| formula | space group | case | functional | mean electron mass [m_e] |
|---|---|---|---|---|
| NaAgPdH₄ | I4̄m2, #119 | - | RPBE | 0.33 |
| β-InSe | - | 2D sheet, 2-layer | r²SCAN+D3(BJ) | 0.17 |
| Al6As2PSb3 | Pmm2 | - | GGA-PBE | 0.26 |
| Li₂Ga₂SO₃ | Pc, #7 | - | GGA-PBEsol | 0.36 |